r2SCAN+U+rVV10 run on MnOAt2 (space group C2/m) finished: DOS(EF) = 0.15 per eV per atom
DFT-r2SCAN run on PtPd4Sr2Sb3 (space group #115) finished: cell volume per atom = 22.3 Å³/atom
DFT-r2SCAN run on AlZn3Cu2 (space group #70) finished: bare Drude plasma energy = 7.95 eV, minimum Drude plasma frequency over polarization directions = 7.39 eV, lowest plasmon excitation energy = 14.16 eV, negative of the ratio of the real to the imaginary part of the permittivity at 633 nm = 0.85, solar-weighted absorptance of an optically thick sample = 23 %, visible light transmittance of a 10 nm film = 16 %
DFT-r2SCAN run on CaLaCuSeS2 (space group Cmcm) finished: hydrostatic pressure coefficient of the energy gap = 14.0 meV/GPa, theoretical band gap volume deformation potential = -0.66 eV, theoretical direct band gap deformation potential ∂Eg,dir/∂ln V = -0.83 eV, B = 47.3 GPa